DFT results

compound	case	method	remark	transition level above valence band (+3/+1) [eV]	transition level below conduction band (+3/+1) [eV]	transition level above valence band (+1/-1) [eV]	transition level below conduction band (+1/-1) [eV]
cubic Sc2O3	beryllium on the scandium site, Wyckoff position 24d, coordinated by 6 O at an average distance of 2.12 Å	DD-RSH-CAM	the host's gap may be too wide; this method missed its lab check	1.80	5.48	2.34	4.93